DFT results

Hf2TiCoV4Ge4 (space group Amm2) by PET-OMat-S (machine-learned potential) => lowest zone-centre optic mode frequency (negative when imaginary) 63.44 cm-1
CaIn2O4 (space group Fd-3m), biaxial ε∥ = -1.2%, (001) plane by DFT-PBEsol => average volume per atom 14.1 A^3/atom
WSSe (space group P-3m1), biaxial ε∥ = -2.4%, (0001) plane by r2SCAN+rVV10 => average volume per atom 18.6 A^3/atom
Zr3TiO (space group Pm-3m) by PET-OMat-S (machine-learned potential) => average volume per atom 18.1 A^3/atom
Ti2NbSn (space group Fm-3m) by DFT-PBEsol => lowest zone-centre optic mode frequency (negative when imaginary) 155.3 cm-1, total EPC strength λ 0.388, electron MFP at 300 K 3.906 nm
Sn2HfO4 (space group P42/mbc) by hybrid DFT (HSE06) => formation energy -2.21 eV per atom
L12 Pt3Mg by DFT (LDA) => electronic density of states near the Fermi level (within about 0.2 eV) 0.840 states/eV per atom, average band velocity magnitude at EF 4.629 10⁵ m/s
K2CsI2Br (space group Immm) by DFT-PBEsol => hole conductivity effective mass (directional harmonic mean) 1.117 m_e, Hill shear modulus 5.81 GPa, Young's modulus (Voigt–Reuss–Hill average) 14.99 GPa, Poisson's ratio (Hill) 0.289, longitudinal wave speed cL in a polycrystal 2.397 km/s
Ag4BC (space group P4/mmm) by PET-OMat-S (machine-learned potential) => lowest zone-centre optic mode frequency (negative when imaginary) -33.55 cm-1
cristobalite-type AlPO4 (space group I-4), ε_[100] = +2.25%, uniaxial by hybrid DFT (HSE06) => calculated bandgap energy 7.42 eV [experiment: unstrained AlPO4 (phase not stated): optical gap 8.1 eV]
ordered Ba0.5Ca0.5AgZn (space group P-3m1) by DFT (r2SCAN) => average volume per atom 25.5 A^3/atom
K2NaSbO4 (space group I-4) by PBEsol+D3 (remark: doubtful) => hole conductivity effective mass (directional harmonic mean) 6.808 m_e
Cu2AlGaSTe3 (space group P1) by PET-MAD-S 1.6 (machine-learned potential) => average volume per atom 24.9 A^3/atom
LaAuS2 (space group Pnnm) by DFT-PBEsol => electron effective mass m* 0.33 m_e
Al3PAs2 (space group P3m1), in the Al3PSb2 lattice by DFT-PBEsol => calculated Eg (direct) 0.930 eV
Ru7Cu (space group Fm-3m) by DFT (r2SCAN) => room-temperature resistivity 27.9 μΩ-cm
VMoAs2 (space group P-3m1), in the VMoP2 lattice by DFT (r2SCAN) => (ρλ)_ab 14.78 10⁻¹⁶ Ω m², ρ0 × λ (∥ c) 11.30 10⁻¹⁶ Ω m²
Mg2Si (space group Fm-3m), biaxial ε∥ = +2%, (110) plane by hybrid DFT (HSE06) => calculated bandgap energy 0.48 eV [experiment: unstrained Mg2Si (cubic, Fm-3m): band gap 0.77 eV]
CaTl2I4 (space group C2/m) by DD-PBE0 => calculated Eg (direct) 4.029 eV
Cu2Sb (space group Fm-3m) by WC => calculated bandgap energy 0.00 eV [experiment: Cu2Sb (P4/nmm): band gap 0 eV (a metal, no gap)]
Na2BeGeSe3S (space group P1), biaxial ε∥ = -0.75%, (001) plane by DFT (r2SCAN) => energy relative to the unstrained structure 0.887 meV/atom, mean biaxial stress (tension positive) -0.606 GPa
HfTi2SiO8 (space group Cmm2), at 1.5 GPa by DFT-PBEsol => calculated Eg (direct) 1.707 eV
ordered Mg0.25Hg0.75S (space group P3m1) by DFT-PBEsol => average volume per atom 24.8 A^3/atom
TaRh (space group P4/mmm) by BEEF-vdW (remark: without LO-TO splitting) => highest Γ-point phonon frequency 193 cm-1